Calculations on Lu<sub>2</sub>CCl<sub>2</sub> (R-3m) with r²SCAN+rVV10 yield a monolayer thickness excluding van der Waals radii of 6.03 Å, a strain ε of the layer when freed from the bulk of 0.0 %, an interlayer spacing in the crystal of 9.03 Å and a minimum interatomic separation between neighbouring layers of 3.65 Å.

Calculations on NbSe<sub>2</sub> (P6<sub>3</sub>/mmc) (layer: kind 2 of 2) with r²SCAN+rVV10 yield a monolayer thickness excluding van der Waals radii of 3.36 Å, an interlayer spacing in the crystal of 6.30 Å and a minimum interatomic separation between neighbouring layers of 3.60 Å.

With r²SCAN+rVV10, we obtain for VPS<sub>4</sub> (P-1) a monolayer thickness excluding van der Waals radii of 4.70 Å, an interlayer spacing in the crystal of 6.50 Å and a minimum interatomic separation between neighbouring layers of 3.51 Å.

Calculations on Pa<sub>2</sub>O<sub>2</sub>SeS<sub>2</sub> (R-3m) with r²SCAN+rVV10 yield a monolayer thickness excluding van der Waals radii of 7.79 Å, a strain ε of the layer when freed from the bulk of 0.0 %, an interlayer spacing in the crystal of 10.70 Å and a minimum interatomic separation between neighbouring layers of 3.66 Å.

With r²SCAN+rVV10, we obtain for RhSe<sub>4</sub> (P2<sub>1</sub>/c) a monolayer thickness excluding van der Waals radii of 3.79 Å, an interlayer spacing in the crystal of 6.66 Å and a minimum interatomic separation between neighbouring layers of 3.45 Å.

Calculations on Nb<sub>2</sub>TiTe<sub>6</sub> (C2/m) with r²SCAN+rVV10 yield a monolayer thickness excluding van der Waals radii of 3.78 Å, a strain ε of the layer when freed from the bulk of -0.4 %, an interlayer spacing in the crystal of 6.78 Å and a minimum interatomic separation between neighbouring layers of 3.83 Å.

Calculations on PdSe<sub>2</sub> (P-3m1) with r²SCAN+rVV10 yield a monolayer thickness excluding van der Waals radii of 2.67 Å, a strain ε of the layer when freed from the bulk of -2.3 %, an interlayer spacing in the crystal of 4.90 Å and a minimum interatomic separation between neighbouring layers of 3.16 Å.

Calculations on AlOCl (Pmmn) with r²SCAN+rVV10 yield a monolayer thickness excluding van der Waals radii of 4.99 Å, a strain ε of the layer when freed from the bulk of 0.0 %, an interlayer spacing in the crystal of 7.79 Å and a minimum interatomic separation between neighbouring layers of 3.68 Å.

Calculations on P2Se3 (P21/c) with r²SCAN+rVV10 yield a monolayer thickness excluding van der Waals radii of 2.68 Å, an interlayer spacing in the crystal of 4.98 Å and a minimum interatomic separation between neighbouring layers of 3.39 Å.

Calculations on Mo<sub>2</sub>TaSe<sub>6</sub> (C2/m) with r²SCAN+rVV10 yield a monolayer thickness excluding van der Waals radii of 3.64 Å, a strain ε of the layer when freed from the bulk of 0.0 %, an interlayer spacing in the crystal of 6.54 Å and a minimum interatomic separation between neighbouring layers of 3.74 Å.

Calculations on As<sub>2</sub>S<sub>3</sub> (P2<sub>1</sub>/c) with r²SCAN+rVV10 yield a monolayer thickness excluding van der Waals radii of 2.55 Å, an interlayer spacing in the crystal of 4.82 Å and a minimum interatomic separation between neighbouring layers of 3.28 Å.

With r²SCAN+rVV10, we obtain for Al2Si2O5(OH)4 (Cc) a monolayer thickness excluding van der Waals radii of 5.25 Å, an interlayer spacing in the crystal of 7.08 Å and a minimum interatomic separation between neighbouring layers of 1.93 Å.

Calculations on SrLiSeBr (R-3m) with r²SCAN+rVV10 yield a monolayer thickness excluding van der Waals radii of 10.38 Å, a strain ε of the layer when freed from the bulk of -0.2 %, an interlayer spacing in the crystal of 13.35 Å and a minimum interatomic separation between neighbouring layers of 3.94 Å.

With r²SCAN+rVV10, we obtain for C<sub>7</sub>H<sub>11</sub>MnN<sub>2</sub>O<sub>4</sub>P (P2<sub>1</sub>) a monolayer thickness excluding van der Waals radii of 12.00 Å, a strain ε of the layer when freed from the bulk of -1.0 %, an interlayer spacing in the crystal of 9.32 Å and a minimum interatomic separation between neighbouring layers of 2.14 Å.

Calculations on NaCl·H<sub>2</sub>O (Pmma) with r²SCAN+rVV10 yield a monolayer thickness excluding van der Waals radii of 4.69 Å, an interlayer spacing in the crystal of 5.25 Å and a minimum interatomic separation between neighbouring layers of 2.21 Å.

Calculations on C8H6CdCl2N4 (Cmcm) with r²SCAN+rVV10 yield a monolayer thickness excluding van der Waals radii of 4.84 Å, an interlayer spacing in the crystal of 5.78 Å and a minimum interatomic separation between neighbouring layers of 2.17 Å.